First-principles data

Ag2MgSnTe4 (I-42m, tetragonal) was studied in the study of doping limits (r2SCAN, against HSE06's band edges), where its VBM-referenced Fermi energy at the hole-doping limit equals 0.08 eV, its EC − EF at the n-type doping limit equals 0.29 eV and its lower of the n-type and p-type doping limits equals 0.08 eV.
A neutral Hg-site vacancy (V_Hg) in Hg2Cd2ZnTe5 (I-4m2, tetragonal) was studied in r2SCAN+rVV10, where its M_tot(with vacancy) − M_tot(pristine) equals 0.00 μB.